Computed values

- Sr₂Ag(101) slab (#140), thickness t = 10.5 Å: DFT-PBEsol surface energy 0.5 J/m2
- monoclinic tungsten diphosphide(010) slab, thickness t = 4.7 Å: SOGGA (remark: doubtful: it includes the strain energy of another functional's geometry) surface energy 2.3 J/m2
- FeIr2 (C2/m), (001) surface, 12.1 Å film: DFT-r2SCAN (remark: not the ground state) surface energy 2.8 J/m2
- Ba2PtAs2 (C2/m), (010) surface, 6.4 Å film: DFT-PBEsol surface energy 0.8 J/m2
- SrRhGa₃(100) slab (#107), thickness t = 6.5 Å: DFT-HSE06 (remark: doubtful: it includes the strain energy of another functional's geometry) surface energy 0.9 J/m2
- Ca3Ag2 (P4/mbm), (101) surface, 11.4 Å film: DFT-r2SCAN surface energy 0.7 J/m2
- Al₂Se₃ (aluminum selenide) (#44), (110) face, thickness t = 7.3 Å: PET-OMat-S (machine-learned potential) surface energy 0.4 J/m2
- CoCu₂Al₈(001) slab (#12), thickness t = 14.9 Å: MS-B86bl (remark: doubtful: it includes the strain energy of another functional's geometry) surface energy 1.2 J/m2